Simulation summary

silicon (Si) in Fd-3m, Zr on Si's site at the perfect 60° dislocation, Burgers vector 1/2⟨110⟩, line along ⟨110⟩, glide plane (111), core structure: glide set, with a 5/7 ring and its core atoms paired along the line, one defect per 15.4 Å of line / r2SCAN / distance between zirconium and its closest atom in the bulk, charge 0: 2.54 angstrom / Löwdin atomic charge on Zr in the bulk (q = 0): 0.62 e / defect-induced volume change upon relaxation in the bulk, charge 0: 6.6 Å³